DFT results

Calculations on H$_\text{i}^{0}$ in Si$_3$C (Imm2) (Si-rich limit, 40-atom supercell) with GGA-PBEsol yield a defect formation energy of 0.53 eV.